Computed values

crystal  space group  theory  absorption cross section per unit volume of a small sphere in water from 400 to 700 nm [μm²/μm³]  absorption cross section per unit volume of a small sphere in water from 700 to 1350 nm [μm²/μm³]
Ti4N3  I4/mmm  r2SCAN  20  4.9
La2Ni3RhSb4  P-4m2  r2SCAN  18  6.7
Ba2PtAuZn6  Fm-3m  r2SCAN  12  6.3
Y12Pd6In  Im-3  r2SCAN  22  5.0